Simulation summary

Q: What does r2SCAN + T-matrix and Boltzmann transport give for Ti on Ga's site in ZnInGaO4 [R3m] (ordered model, charge +1, no free-carrier scattering, 1e20 defects/cm³) (remark: this method missed its lab check on dopants that give free carriers; the real, disordered material conducts heat much less well)?
A: The average defect scattering rate of 1.5 THz phonons from mass contrast alone is 0.052 ns⁻¹.